Computed values

LDA run on anatase TiO2/ZrO2 (001) superlattice, repeat unit of 2 then 1 cation planes, zero applied stress, space group C2/c, ideal anatase parent-cell axes, a ≤ b (remark: not checked against measurements; one mode may be slightly unstable) finished: lattice constant a = 3.828 Å, lattice constant b = 3.828 Å, lattice constant c = 9.834 Å, volume per formula unit = 36.03 Å³, largest deviation of a cell angle from 90° = 0.2 degrees
DD-r2SCAN run on zinc-blende aluminium arsenide, H–Te complex (H_i–Te_As), energetically preferred configuration in each charge state (remark: not checked against measurements) finished: isotropic principal value of the elastic dipole (positive if it expands the crystal) (charge 0) = 6.0 eV
PBEsol on HSE06 geometries run on zinc-blende GaAs (space group F-43m), Si on As's site next to a vacancy of As, charge -1, spin 1/2, about C1 symmetry, nucleus: Si with 4 Ga at 2.35 to 2.41 Å, part of the defect, 4.6 Å from the atom with the most spin (remark: this charge is never the stable one) finished: net spin on the atom (in its Voronoi cell) = 0.002 electrons
r2SCAN+rVV10 run on β-ZrF4(100) with one ZrF4 adunit, added Zr atom (originally bonded to 6 F) carrying 1 CO, 1.54 nm² supercell finished: Bader charge of the Zr atom = 2.83 e, total Bader charge of the ligands = 0.06 e, outward displacement of the Zr atom = 0.10 Å, length of the Zr atom's shortest bond to the surface = 2.07 Å, number of the Zr atom's remaining bonds to the surface = 4
r2SCAN+rVV10 run on H-terminated Ge(100)-(2×1) (one H per dimer atom), etch step (*Ge)2GeI2 + HI(g) → (*Ge)GeI3 + *GeH (HI breaking the Ge-Ge back bond; once the site has reacted with 1 HI), cell area 1.28 nm² (remark: this method missed its lab check on barriers; a lower path may exist) finished: activation barrier (from the adsorbed state) = 1.24 eV, transition-state energy (relative to the separated reactants) = 0.98 eV, reverse barrier = 1.42 eV, overall barrier (largest rise from any state to a later one) = 1.24 eV
r²SCAN run on amorphous InGaO_x (In/Ga = 1/5), Ga atom (bonded to 4 O at 1.81 to 1.88 Å) (the lower in coupling of 2 such), quenched sample no. 8, free of defects (remark: such values missed their lab check; a learned potential made the glass) finished: quadrupole coupling C_Q of ⁷¹Ga = 13.4 MHz, field-gradient asymmetry η = 0.10
HSE06 on r2SCAN geometries run on amorphous InGaZnO_x (In/Ga/Zn molar ratio 2/3/1), O atom (bonded to 3 In and 1 Zn at 2.03 to 2.34 Å), quenched sample no. 7, free of defects (remark: such values missed their lab check; a learned potential made the glass) finished: quadrupole coupling C_Q of ¹⁷O = 3.39 MHz
HSE run on 4H-carborundum, Mo interstitial (Mo_i), 4H polytype, charge +2, spin 1, about Cs symmetry, nucleus: Si with 4 C at 1.88 to 1.89 Å, 3.66 Å from the atom with the most spin, mean of 2 alike (remark: the ground state is unsure) finished: net spin on the atom (in its Voronoi cell) = 0.007 electrons, net s spin on the atom (in its PAW sphere) = 0.001 electrons, net p spin on the atom (in its PAW sphere) = 0.003 electrons, net d spin on the atom (in its PAW sphere) = 0.001 electrons